HSE gives Fe2PtNi4(010) (Cm, monoclinic) (6.4 Å film) a calculated bandgap of 0.00 eV.